Mo2 Se1 Te7 W2 (#6) was studied in r²SCAN+rVV10, where its DOS near EF (about ±0.4 eV) equals 0.246 states/eV per atom.
Mn1 N1 P1 V1 (#9) ((001) biaxial strain, ε = +0.8%) was studied in rev-vdW-DF2 (remark: doubtful: the average over energy may be far from the value at the Fermi level itself, and can even change the other way), where its DOS near EF (about ±0.4 eV) equals 0.798 states/eV per atom.